We ran PET-OMat-S (machine-learned potential) on Ga<sub>3</sub>Al<sub>2</sub>Sb<sub>3</sub>Bi<sub>2</sub> in R3m and found that its C44 is 22.73 GPa. We ran GW (G₀W₀@LDA) on CsLi<sub>2</sub>Sb in Fm-3m and found that its computed electronic band gap is 1.25 eV.